Calculated properties

When NiTiTeO6 [P-31c] is calculated with r2SCAN+U, the ρ is 5.56 g/cm³ and the E_hull (compound itself excluded from the hull) is 56 meV/atom.
When tetragonal BiHg2La [P4/mmm] is calculated with Meep, on r2SCAN, the WGP ER (λ = 248 nm) is 20.0 dB and the wire-grid transmission for the passed polarisation at 248 nm is 44 %.
We ran r2SCAN, for the best-conducting or the mean polarisation on Ti3AlC [Pm-3m] (remark: above a zero of ε1 at 0.56 eV that is too damped to count) and found that its lowest plasmon resonance energy (max-conductivity or avg. polarization) is 17.03 eV.
We ran r2SCAN on a (001)-oriented surface of orthorhombic ZnCa3 [Cmcm] and found that its specific surface energy is 0.54 J/m2.